DFT results

ligand-exchange pathway from Mo(C$_{2}$H$_{5}$)Cl$_{3}$ + Zn(C$_{2}$H$_{5}$)$_{2}$ to Mo(C$_{2}$H$_{5}$)$_{2}$Cl$_{2}$ + Zn(C$_{2}$H$_{5}$)Cl in the gas phase by ωB97M-V//ωB97X-D3(BJ) (remark: not checked against measurements) → reaction enthalpy at 298 K -45.8 kJ/mol, Gibbs energy of reaction at 100 °C and 1 bar -34.6 kJ/mol, Gibbs energy of reaction at 200 °C and 1 bar -32.6 kJ/mol, Gibbs energy of reaction at 300 °C and 1 bar -30.8 kJ/mol, Gibbs energy of reaction at 400 °C and 1 bar -29.1 kJ/mol